According to DFT (r2SCAN), Cu3AgGa2Al2Te8 (C2) has an atomic volume of 28.1 Å³/atom.

At the DFT-PBEsol level, SbP5 (#11) shows an atomic volume of 20.2 Å³/atom.